pristine (001) facet of m-HfO2, surface Hf atom (bonded to 5 O, and to C of the adsorbate; 0.7 Å below the adsorbate-free surface's top heavy atom) beside intact adsorbed InMe3, surface concentration Γ = 0.95 nm⁻² by r²SCAN ΔSCF on r²SCAN+rVV10 geometries (remark: its lab check passed, but had no case like this; the surface is metastable, as it has a lower form; less sure for a transition metal in a compound) → Hf 4f7/2 binding energy shift relative to the substrate peak 0.01 eV, initial-state component of the Hf 4f7/2 binding energy shift with respect to the substrate line -0.02 eV, core-hole screening contribution to the Hf 4f7/2 BE shift relative to the substrate signal 0.03 eV